Calculated properties

Crystal, Symmetry, Case, Method, Remark, Result
MnCr2V, "F-43m, No. 216", -, r2SCAN meta-GGA, doubtful, density of states N(E) averaged over approximately E_F ± 0.2 eV 0.210 states/eV per atom; mean Fermi velocity ⟨v_F⟩ 3.771 10⁵ m/s; maximum atom-resolved spin moment 2.873 Bohr magnetons
Al2Rh4FeMg, "P4/mmm, No. 123", "Zn substituting for Al (site 1 of 2), 1 out of 8", DFT (PBEsol), -, density of states N(E) averaged over approximately E_F ± 0.4 eV 0.356 states/eV per atom; spin polarisation near the Fermi level 11.17 %; total spin moment m_s of the cell 16.95 Bohr magnetons; maximum atom-resolved spin moment 3.191 Bohr magnetons